Computed values

α-gallium oxide in R3̄c, C atom occupying an O lattice site (CO), net charge -1, 1 unpaired e⁻, 1E20 defects/cc, free-carrier scattering omitted by r²SCAN + T-matrix and Boltzmann transport (remark: this method missed its lab check on dopants that give free carriers; the defect's scattering is probably a little low; leaves out scattering by the defect's spin or reorientation; the change in the bonds probably reaches beyond the atoms calculated) → mean phonon-defect scattering rate from the force-constant change alone (1.5 THz) 0.50 ns⁻¹, mean phonon-defect scattering rate from the force-constant change alone (2 THz) 1.8 ns⁻¹, mean phonon-defect scattering rate from the force-constant change alone (3 THz) 31 ns⁻¹, mean phonon-defect scattering rate from the force-constant change alone (4 THz) 61 ns⁻¹, mean phonon-defect scattering rate from the force-constant change alone (6 THz) 33 ns⁻¹, mean phonon-defect scattering rate from the force-constant change alone (8 THz) 78 ns⁻¹